bare W(110), surface W atom (bonded to 10 W, and to In of the adsorbate; level with the adsorbate-free surface's top heavy atom; one of 3 alike) beside reacted InCl3 (split into In (on W) and 3 × Cl (on W)), coverage 0.88 per nm²
functional: r2SCAN on r2SCAN+rVV10 geometries
remark: other products may be lower
atoms-in-molecules (AIM) charge on W in the ground state: -0.07 e
Bader charge on core-ionised W, counting the hole's positive charge: -0.68 e
range (max − min) of W 4f7/2 shifts over like atoms in the initial-state approximation: 0.16 eV